V_C near the interface of 4H-SiC with SiO₂ on both polar c-plane faces, 0.6 Å into 4H-SiC from interface 2 (C face, (000-1), 4H-SiC/SiO₂), site bonded to 4 Si by HISS (remark: one site in one model; the defect moves or rebonds away from this site; the same calculation in HSE06 missed its lab check) → defect level (+2/+1) above E_V of 4H-SiC 1.67 eV, defect level (+1/0) above E_V of 4H-SiC 2.35 eV